DFT results

Q: What does r2SCAN+rVV10 give for the etch step *AlCl + HF(g) → *AlCl-F + H (on 1 O) (HF splitting its H-F bond) on chlorinated (0001) surface of α-Al₂O₃ bearing 5.1 terminal chlorine atoms and 5.1 bridging OH groups per square nanometer (A_cell = 1.37 nm²) (remark: the saddle may be that of another motion)?
A: The difference in outward supercell dipole between the transition state and the starting surface (TS minus surface) is 0.11 e Å.

Task: estimate the r2SCAN+rVV10 result for the etch step *GaF + HF(g) → *GaF-F + H (on 1 N) (HF splitting its H-F bond) on F/H-terminated GaN(101̄0) (one F per surface Ga, one H per surface N) (A_cell = 0.99 nm²) (remark: the saddle covers only a later part of the step).
Answer: difference in outward supercell dipole between the transition state and the starting surface (TS minus surface) 0.01 e Å

Task: estimate the r2SCAN+rVV10 result for the reaction OH* + HCOOH → O2CH* + H2O (surface group's replacement) on hydroxylated m-HfO₂(1̄11) with 2.3 terminal and 2.3 bridging OH per nm² (A_cell = 1.31 nm²).
Answer: change in outward dipole moment per cell from the pre-reaction to the post-reaction surface (any gaseous product removed) 0.14 e Å

Q: What does r2SCAN+rVV10 give for the reaction GeCl4(g) + H* → GeCl3* + HCl(g) (exchange with a surface group; the two bonds swap partners) at a surface Ge atom next to Si on H-terminated Si(001)-(2×1) (A_cell = 2.36 nm²)?
A: The change in outward dipole moment per cell from the pre-reaction to the post-reaction surface (any gaseous product removed) is -0.43 e Å.